First-principles data

According to PBE, tetragonal ordered Hf$_{0.5}$Ti$_{0.5}$O$_2$ (P$\bar{4}$2$_1$m) has a volume of 11.7 Å³/atom.
At the PBE+D4 level, monoclinic Cd$_4$SiS$_6$ (Cc) (sheared by +4.5% between the [010] and [001] axes) shows a hole mass (harmonic mean over directions) of 1.650 m_e.
At the SevenNet-l3i5 (machine-learned potential) level, CuFeV2O7 (C2) (+1.6% biaxial strain in the (010) plane) shows a volume of 12.5 Å³/atom.
According to r2SCAN+D3(BJ), trigonal PtHf$_2$Se$_4$Te$_2$ (P3m1) has a density of 8.169 g/cm³, a mean distance to the nearest neighbour of 2.682 Å, a lattice constant a of 3.782 Å, a lattice constant c of 18.43 Å and a mean distance from the Pt site to its 6 nearest neighbours of 2.525 Å.